Computed values

second intermediate species formed as H₃PO₄ splits the tantalum–oxygen bond of TaO(OH)₂-OTaO(OH)₂ (a cluster mimicking Ta₂O₅) in aqueous solution, 6 further explicit waters, etchant at 1 mol/L, a path on which the metal first binds the new group; at this point: with the bond whole and a new group other than water on the metal; B3LYP-D4/C-PCM; internuclear distance of the scissile Ta–O bond to the leaving group 2.113 Å